First-principles data

compound & functional & remark & result \\
\hline
cubic ScPtSb (110) on top of rhombohedral AgInO2 (01-12), fit 2 & r2SCAN+rVV10 with HSE06 band edges & - & VBO (ScPtSb relative to AgInO2) 1.81 eV; CBO (ScPtSb relative to AgInO2) 0.971 eV \\
P213 ZrOS(110) on P4mm BaTiO3(110) & r2SCAN+rVV10 with HSE06 band edges & - & VBO (ZrOS relative to BaTiO3) 1.86 eV; CBO (ZrOS relative to BaTiO3) 2.06 eV \\
tetragonal TeO2 (100) on top of monoclinic Y2SiO5 (11-1) & r2SCAN+rVV10 with HSE06 band edges & - & VBO (TeO2 relative to Y2SiO5) 1.23 eV; CBO (TeO2 relative to Y2SiO5) -1.21 eV \\
rhombohedral TlErS2 (0001) on top of anosovite-type Ta3N5 (001) & r2SCAN+rVV10 with HSE06 band edges & 4f levels left out & VBO (TlErS2 relative to Ta3N5) 1.29 eV; CBO (TlErS2 relative to Ta3N5) 0.869 eV \\
orthorhombic ZnCl2 (010) on top of TiO2 (110) [P4_2/mnm] & r2SCAN+rVV10 with HSE06 band edges & - & VBO (ZnCl2 relative to TiO2) -0.0392 eV; CBO (ZnCl2 relative to TiO2) 2.15 eV \\
monoclinic SrNb2O6 (010) on top of cubic CdTe (110) & r2SCAN+rVV10 with HSE06 band edges & - & VBO (SrNb2O6 relative to CdTe) -2.82 eV; CBO (SrNb2O6 relative to CdTe) 0.395 eV \\
α-Li3N (11-20) on top of orthorhombic K2S3 (110), fit 2 & r2SCAN+rVV10 with HSE06 band edges & - & VBO (Li3N relative to K2S3) 1.34 eV; CBO (Li3N relative to K2S3) 0.976 eV \\
anti-K2NiF4-type Ca4Bi2O (001) on top of SiO2 (001) [I-42d] & r2SCAN+rVV10 with HSE06 band edges & - & VBO (Ca4Bi2O relative to SiO2) 5.18 eV; CBO (Ca4Bi2O relative to SiO2) -1.73 eV \\
rhombohedral GeTe (11-20) on top of tetragonal K2PtCl4 (201) & r2SCAN+rVV10 with HSE06 band edges & - & VBO (GeTe relative to K2PtCl4) 1.80 eV; CBO (GeTe relative to K2PtCl4) -0.561 eV \\
tetragonal AlGaAs2 (001) [zincblende (100)] on top of cubic BaO (100) & r2SCAN+rVV10 with HSE06 band edges & - & VBO (AlGaAs2 relative to BaO) 2.12 eV; CBO (AlGaAs2 relative to BaO) 0.640 eV \\
rhombohedral Sr3P2O8 (0001) on top of hexagonal ZnO (10-10) & r2SCAN+rVV10 with HSE06 band edges & - & VBO (Sr3P2O8 relative to ZnO) -0.407 eV; CBO (Sr3P2O8 relative to ZnO) 4.61 eV \\
P4/nmm SnO(001) on R-3m Bi2GeTe4(0001) & r2SCAN+rVV10 with HSE06 band edges & - & VBO (SnO relative to Bi2GeTe4) 0.516 eV; CBO (SnO relative to Bi2GeTe4) 0.415 eV \\